DFT results

In the lab, ZrO2 (tetragonal, P42/nmc) shows a mean surface energy of 0.9 J/m² (nanostructure, surface enthalpy, nanocrystalline samples, area from XRD crystallite size, oxide melt solution calorimetry). We ran LDA on tetragonal zirconium dioxide (100) (5.4 Å thick film) (remark: doubtful: it includes the strain energy of another functional's geometry) and found that its surface energy γ is 2.21 J/m2.